Zr2PbSrO6 in Pmm2, #25, uniaxial [010] strain of +0.5% by PBEsol -> calculated band gap Eg 3.33 eV
VTi3Si2Ge2 in Pm, +1.2% biaxial strain in the (010) plane by vdW-DF-cx -> calculated band gap Eg 0.00 eV